{"compound": "FeScAlCrTe6", "space_group": "Cm", "method": "r2SCAN+rVV10", "density [g/cm³]": 5.19, "energy above competing phases [meV/atom]": 70, "cohesive energy [eV/atom]": 3.73}
{"compound": "Sc3TiPd4Sb4", "space_group": "P-43m", "method": "r2SCAN", "density [g/cm³]": 7.23, "energy above competing phases [meV/atom]": 30, "cohesive energy [eV/atom]": 4.60, "states at Fermi level [per eV per atom]": 0.37}
{"compound": "In2SnO5", "space_group": "Pbcn", "method": "r2SCAN+rVV10", "density [g/cm³]": 6.98, "energy above competing phases [meV/atom]": 127, "cohesive energy [eV/atom]": 4.67}
{"compound": "BiScSe3", "space_group": "Fddd", "method": "r2SCAN+rVV10", "density [g/cm³]": 6.01, "energy above competing phases [meV/atom]": 41, "cohesive energy [eV/atom]": 4.14}
{"compound": "Sc2SiSe5", "space_group": "C2/m", "method": "r2SCAN+rVV10", "density [g/cm³]": 4.24, "energy above competing phases [meV/atom]": 9, "cohesive energy [eV/atom]": 4.76}
{"compound": "Sr3SnO4", "space_group": "R3m", "method": "r2SCAN", "density [g/cm³]": 5.36, "cohesive energy [eV/atom]": 5.09}
{"compound": "La3CuO5", "space_group": "P-1", "method": "r2SCAN", "density [g/cm³]": 6.13, "energy above competing phases [meV/atom]": 34}
{"compound": "Ti2Zn3Si", "space_group": "Cmmm", "method": "r2SCAN", "density [g/cm³]": 6.08, "energy above competing phases [meV/atom]": 105, "cohesive energy [eV/atom]": 3.40, "states at Fermi level [per eV per atom]": 0.49}
{"compound": "TiSbCO5", "space_group": "P2_1/c", "method": "r2SCAN+U+rVV10", "density [g/cm³]": 4.46, "energy above competing phases [meV/atom]": 52}
{"compound": "ZrFeSn2", "space_group": "Pbam", "method": "r2SCAN", "density [g/cm³]": 8.14, "energy above competing phases [meV/atom]": 86, "cohesive energy [eV/atom]": 4.46, "states at Fermi level [per eV per atom]": 0.43}
{"compound": "In2GeSe5", "space_group": "Cmc2_1", "method": "r2SCAN+rVV10", "density [g/cm³]": 5.14, "energy above competing phases [meV/atom]": 21, "cohesive energy [eV/atom]": 3.37}
{"compound": "Sr3NiZn2Sb4", "space_group": "P-1", "method": "r2SCAN", "density [g/cm³]": 5.54, "energy above competing phases [meV/atom]": 66, "cohesive energy [eV/atom]": 3.08, "states at Fermi level [per eV per atom]": 0.14}
{"compound": "B2O2S", "space_group": "C2", "method": "r2SCAN+rVV10", "density [g/cm³]": 2.07, "energy above competing phases [meV/atom]": 47, "cohesive energy [eV/atom]": 6.11}
{"compound": "Sc3Nb2Ge3", "space_group": "P63/mcm", "method": "r2SCAN", "density [g/cm³]": 6.03, "energy above competing phases [meV/atom]": 4, "cohesive energy [eV/atom]": 5.36, "states at Fermi level [per eV per atom]": 0.57}
{"compound": "BaCo2NbN3", "space_group": "P4/nmm", "method": "r2SCAN", "density [g/cm³]": 6.56, "energy above competing phases [meV/atom]": 189, "cohesive energy [eV/atom]": 5.18, "states at Fermi level [per eV per atom]": 0.49}
{"compound": "Mn2Zn3Sb4", "space_group": "R3m", "method": "r2SCAN+rVV10", "density [g/cm³]": 6.78, "energy above competing phases [meV/atom]": 168, "cohesive energy [eV/atom]": 2.54, "states at Fermi level [per eV per atom]": 0.34}
{"compound": "Ga3Te2", "space_group": "R-3m", "method": "r2SCAN+rVV10", "density [g/cm³]": 5.40, "energy above competing phases [meV/atom]": 24, "cohesive energy [eV/atom]": 3.13, "states at Fermi level [per eV per atom]": 0.05}
{"compound": "Li2Ti2VN5", "space_group": "P-1", "method": "r2SCAN", "density [g/cm³]": 4.20, "energy above competing phases [meV/atom]": 26, "cohesive energy [eV/atom]": 5.46}
{"compound": "SnVO2", "space_group": "P21/c", "method": "r2SCAN+U+rVV10", "density [g/cm³]": 5.56, "energy above competing phases [meV/atom]": 69, "states at Fermi level [per eV per atom]": 0.18}
{"compound": "Ru3Bi5", "space_group": "P2_1/m", "method": "r2SCAN+rVV10", "density [g/cm³]": 10.66}
{"compound": "C15 Au2Bi", "method": "r2SCAN", "density [g/cm³]": 15.49, "cohesive energy [eV/atom]": 3.02, "states at Fermi level [per eV per atom]": 0.211, "measured": "density 15.5 g/cm³ (maldonite)"}
{"compound": "FeHf2ZrN5", "space_group": "C2/m", "method": "r2SCAN", "density [g/cm³]": 8.69, "energy above competing phases [meV/atom]": 40, "cohesive energy [eV/atom]": 6.66, "states at Fermi level [per eV per atom]": 0.04}
{"compound": "Nd2Cu2O5", "space_group": "Pbam", "method": "r2SCAN", "density [g/cm³]": 7.66, "energy above competing phases [meV/atom]": 31}
{"compound": "Cu8Fe2O7", "space_group": "C2", "method": "r2SCAN+U", "density [g/cm³]": 5.24, "energy above competing phases [meV/atom]": 74}
{"compound": "Ba4CaGe", "space_group": "P4/nmm", "method": "r2SCAN", "density [g/cm³]": 3.66, "cohesive energy [eV/atom]": 2.70, "states at Fermi level [per eV per atom]": 0.44}
{"compound": "AgIn(SeO4)2", "space_group": "C2/m", "method": "r2SCAN", "density [g/cm³]": 4.82, "energy above competing phases [meV/atom]": 1, "cohesive energy [eV/atom]": 3.64}
{"compound": "K4Cr4Te7Se", "space_group": "R3m", "method": "r2SCAN+rVV10", "density [g/cm³]": 4.90, "energy above competing phases [meV/atom]": 13, "cohesive energy [eV/atom]": 3.27}
{"compound": "V2Cr2Si", "space_group": "R-3m", "method": "r2SCAN", "density [g/cm³]": 6.18, "cohesive energy [eV/atom]": 4.49, "states at Fermi level [per eV per atom]": 0.368}
{"compound": "Ba2GeO3", "space_group": "P2_1/c", "method": "r2SCAN", "density [g/cm³]": 5.51, "energy above competing phases [meV/atom]": 58, "cohesive energy [eV/atom]": 5.22}
{"compound": "MnAlO2(BO3)", "space_group": "P-1", "method": "r2SCAN+U", "density [g/cm³]": 4.25, "energy above competing phases [meV/atom]": 36}
{"compound": "Ti3Fe4Ge", "space_group": "Im-3m", "method": "PBEsol", "density [g/cm³]": 7.59, "energy above competing phases [meV/atom]": 20, "states at Fermi level [per eV per atom]": 0.12}
{"compound": "Na3Os5Pb2", "space_group": "P4/nmm", "method": "r2SCAN", "density [g/cm³]": 9.66, "energy above competing phases [meV/atom]": 269, "cohesive energy [eV/atom]": 4.81, "states at Fermi level [per eV per atom]": 0.53}